DFT results

Task: estimate the DFT-r2SCAN result for ScFe2 in Fd-3m.
Answer: absorptive part of the interband relative permittivity at 0.5 eV 46, absorptive part of the interband relative permittivity at 0.75 eV 45, absorptive part of the interband relative permittivity at 1 eV 41, absorptive part of the interband relative permittivity at 1.25 eV 27, absorptive part of the interband relative permittivity at 1.5 eV 26 and absorptive part of the interband relative permittivity at 2 eV 26

Q: What does DFT-r2SCAN give for RhAu3Zn7 in No. 63?
A: The ρ × λ (worst axis) is 15.3 ×10⁻¹⁶ Ω m².